Calculated properties

r2SCAN gives cubic Cu3IrY4 (Im-3m) a calculated band gap of 0.00 eV. r2SCAN predicts that the (112) surface plane of tetragonal Ga3Ti5 (I4/mcm) has a work function of 3.70 eV.